Simulation summary

InSbS [Cm, No. 8], (010) face, InSbS-terminated, with InSbS beneath | r²SCAN+rVV10 | specific surface energy: 0.80 J/m²
BaZnBi₂ [I4/mmm, No. 139], (103) face, terminated by a half-occupied layer of Bi, with Ba beneath | r²SCAN+rVV10 | specific surface energy: 0.58 J/m²
WMoS₄ [Cmm2, No. 35], (010) face, terminated by 2 S, with WMo beneath | r²SCAN+rVV10 | specific surface energy: 0.18 J/m²
Ti2VAl3 [Cmmm], (110) surface, ending in half a plane of V over Al | r2SCAN | specific surface energy: 2.07 J/m²
CaNi₅ [P6/mmm, No. 191], (101̄1) face, terminated by a half-occupied layer of Ni, with Ni and CaNi₂ beneath | r2SCAN | specific surface energy: 1.98 J/m²
Mg₃VO₄ [P2/c, No. 13], (121) face, Mg₃VO₄-terminated, with Mg₃VO₄ beneath | r²SCAN+U | specific surface energy: 1.17 J/m²
Sr2SnS4 [Ama2], (100) surface, ending in half a plane of Sr over S | r²SCAN+rVV10 | specific surface energy: 0.59 J/m²
Zr3CN2 [P-3m1], (0001) surface, ending in half a plane of Zr over N | r2SCAN | specific surface energy: 3.01 J/m²
strontium hexafluorogermanate [R3̄, No. 148], (011̄2) face, F-terminated, with 2 F beneath | r2SCAN | specific surface energy: 0.33 J/m²
CuNb₃O₈ [P2₁/c, No. 14], (001) face, O-terminated, with O beneath | r2SCAN | specific surface energy: 0.73 J/m²
Ti₂Bi [I4/mmm, No. 139], (001) face, Bi-terminated, with Ti beneath | r2SCAN | specific surface energy: 0.44 J/m²
SrIr2GaSi [P4/nmm], (112) surface, ending in Si over Ir | r2SCAN | specific surface energy: 1.30 J/m²
SrVHTeO₆ [P2₁/c, No. 14], (101̄) face, O-terminated, with O (out of VO), Sr (out of SrO), O (out of SrO), Te, V (out of VO), HO and O beneath | r2SCAN | specific surface energy: 0.50 J/m²
strontium selenite [P2₁/m, No. 11], (101̄) face, Se-terminated, with 2 O beneath | r2SCAN | specific surface energy: 0.41 J/m²
AgInO(SO₄) [C2/c, No. 15], (100) face, O-terminated, with O and AgInOS beneath | r2SCAN | specific surface energy: 0.26 J/m²
terbium disilicate [P1̄, No. 2], (001) face, O-terminated, with O, O and Si beneath | r2SCAN | specific surface energy: 1.10 J/m²
Y5Zr3Ni16As12 [P-62m], (10-10) surface, ending in Ni over As | r2SCAN | specific surface energy: 1.50 J/m²
Ba2InNbO6 [Fm-3m], (110) surface, ending in 2 O over Ba2InNbO2 | r2SCAN | specific surface energy: 1.37 J/m²
SnGe2O6 [C2/c], (110) surface, ending in O over O and Sn | r2SCAN | specific surface energy: 0.94 J/m²
rubidium hexafluorozirconate [P3̄m1, No. 164], (011̄1) face, terminated by 2 F, with F beneath | r2SCAN | specific surface energy: 0.19 J/m²
YCuOTe [P4/nmm, No. 129], (101) face, Te-terminated, with CuO beneath | r2SCAN | specific surface energy: 0.70 J/m²
barytocalcite barium calcium carbonate, (001) face, O-terminated, with C beneath | r2SCAN | specific surface energy: 0.57 J/m²
ErPt₂Si₂ [P4/nmm, No. 129], (112) face, PtSi-terminated, with Er₂Pt₂Si₂ beneath | r2SCAN | specific surface energy: 1.29 J/m²
ScCo₂Si₂ [I4/mmm, No. 139], (103) face, Co-terminated, with Si beneath | r2SCAN | specific surface energy: 2.06 J/m²